Computed values

We ran PBE0-D3(BJ) on the gas-phase reaction ZrMe4 + NH3 → ZrMe3(NH2) + CH4 (remark: not checked against measurements) and found that its molar enthalpy of reaction, Δ_rH_m, at 298 K is -110.3 kJ mol⁻¹ and its ΔS<sub>rxn</sub> at 298 K and 1 bar is 9 J/(mol K).

When wurtzite AlN with Zn on 6.25% of the cation sites and Mo on 2.08% of the cation sites (stress-free, one quasi-random Al44Zn3MoN48 cell, uniform polarization reversal through the layered hexagonal structure) is calculated with r2SCAN+rVV10, the mean distance moved by the anions relative to the cations is 1.176 Å and the path-averaged dynamical charge of the anion is -2.98 e.

We ran r2SCAN + T-matrix and Boltzmann transport on a substitutional selenium atom in carbon [Fd-3m] (charge +2, no free-carrier scattering) (remark: this method missed its lab check on dopants that give free carriers; rough, as it's largely extrapolated to long waves) and found that its phonon heat conductivity for 1 × 10²¹ defects per cubic centimeter at 300 K is 164 W/(m·K).

When HCl-covered AlN(10-10) (4.3 HCl/nm², initially bare) (0.93 nm² cell) is calculated with r2SCAN+rVV10, the initial mean Bader charge of surface N later bonded to 1 added H is -2.42 e, the average Bader charge on surface N atoms with 1 added H, after surface modification is -2.09 e, the average backbond length to Al before the modification for surface N bound to 1 of the added H (intact backbonds only) is 1.804 Å and the average backbond length to Al after the modification for surface N bound to 1 of the added H (intact backbonds only) is 1.881 Å.

When the aqueous cleavage of the Si-O bond of Si(OH)3-OPO(OH)2 (a cluster model of phosphosilicate glass) by F⁻ (3 further explicit waters, etchant at 1 mol/L, associative path) is calculated with PBE0-D3(BJ)/SMD//B3LYP-D4 (remark: this method missed its lab check; the change with temperature is unreliable), the log₁₀(k<sub>TST</sub>/s⁻¹) per bond (80 °C, [etchant] = 1 M) is 7.6.

When an isolated pair of neutral Ne and Bi atoms (lowest electronic state found, positive if the Bi end is positive) is calculated with scalar-relativistic r2SCAN, the dipole moment function μ(R) at R = 3.25 Å is -0.23 D and the dipole moment function μ(R) at R = 3.5 Å is -0.13 D.

When a C atom (in C4H10Al; bonded to 2 H, C and Al; C-C 1.53 Å, C-Al 1.97 Å) of reacted AlEt3 (split into C4H10Al (on O) and C2H5 (on Ga)) on amorphous InGaZnO<sub>4</sub> surface with OH at an areal density of 6.9 nm⁻² (coverage 0.86 per nm²) is calculated with PBEsol ΔSCF on r2SCAN+rVV10 geometries (remark: not checked against measurements; one small patch, and a learned potential made the glass; the surface is metastable, as it has a lower form; other products may be lower), the XPS chemical shift of C 1s with respect to C bound to 2 H, C and Al in gaseous triethylaluminium is -1.10 eV.

We ran rev-vdW-DF2 on the reaction Ru(C2H5)Cp(CO)* → RuCp(CO)* + C2H5* on Ru(0001) and found that its transition-state Ru–C bond length for the bond being broken is 2.35 Å, its absolute value of the transition-state imaginary frequency, frozen slab is 205 1/cm, its net Bader charge of the adsorbate at the transition state is -0.43 e and its zero-point vibrational energy correction to the forward reaction barrier is -0.05 eV.